{"compound": "Cs3GaWO6", "space_group": "P1", "method": "r²SCAN", "ρ [g/cm³]": 4.66, "E_hull (compound itself excluded from the hull) [meV/atom]": 50, "atomization energy per atom [eV/atom]": 4.91}
{"compound": "GaSnO(BO3)", "space_group": "P1", "method": "r2SCAN+rVV10", "ρ [g/cm³]": 4.49, "E_hull (compound itself excluded from the hull) [meV/atom]": 149, "atomization energy per atom [eV/atom]": 5.45}